DFT results

1. AlN [P63mc], Y on Al's site at the I2 stacking fault on (0001), charge 0: r²SCAN (remark: not checked against measurements) segregation energy at the site closest to the fault plane (negative = bound) 0.066 eV, segregation energy at the lowest-energy site near the fault (negative = bound) -0.053 eV, Δγ per 1% of sites (dilute random solution estimate) 9.8 mJ/m²
2. second activated complex formed as water breaks the Si–N bond of Si(OH)3-NH2 (a cluster mimicking silicon nitride) with the help of HF in an aqueous medium, 3 further explicit waters, etchant at 1 mol/L, associative path; at this point: Si-N breaks and H transfer: ωB97M-V/SMD//B3LYP-D4 WBI(Si–N_leaving) 0.20, charge of the central Si in Knizia's intrinsic atomic orbital scheme 1.90 e, partial charge on the leaving nitrogen from intrinsic atomic orbital analysis -0.82 e
3. amorphous Al2O3 with 7.2 F per nm², ligand transfer F* + SnCl4 → Cl* + SnFCl3, which hands Cl to a top Al atom (originally bonded to 2 O and 2 F), 1.11 nm² cell: transition-state theory on ωB97M-V//r2SCAN+rVV10 (remark: r2SCAN+rVV10 missed its lab check on barriers; a higher saddle may lie on the way; a lower path may exist; one patch of a glass that a learned potential made; the products lie above the transition state; the surface is metastable, as it has a lower form) log10 of the rate per empty site in s⁻¹ for gas-phase reactant at 1 Torr crossing the barrier at 150 °C -1.4, log10 of the rate per empty site in s⁻¹ for gas-phase reactant at 1 Torr crossing the barrier at 250 °C -1.2, log10 of the rate per empty site in s⁻¹ for gas-phase reactant at 1 Torr crossing the barrier at 350 °C -1.0, log10 k (k in s⁻¹) at 150 °C, starting from the adsorbed state 2.2, log10 k (k in s⁻¹) at 250 °C, starting from the adsorbed state 4.0, log10 k (k in s⁻¹) at 350 °C, starting from the adsorbed state 5.3
4. methyl-terminated amorphous SiO2 with residual OH (2.8 Si-CH3 and 1.4 OH per nm²), a model of SiOCH, reaction O-[C3H9Si]* + SiH2I2 → O-SiH2I* + [C3H9Si]I at a full inhibitor layer of (dimethylamino)trimethylsilane (bound by SiMe3(NMe2) + H* → SiC3H9* + C2H7N; 0.7 per nm²), 1.45 nm² cell: ωB97M-V//r2SCAN+rVV10 (remark: not checked against measurements; one patch of a glass that a learned potential made; the slab may have a lower form) apparent barrier (transition state vs. separated reactants) 1.71 eV, activation barrier from the adsorbed state 2.35 eV, energy change of reaction from isolated reactants to adsorbed products -0.47 eV, overall reaction energy, separated reactants to separated products 0.02 eV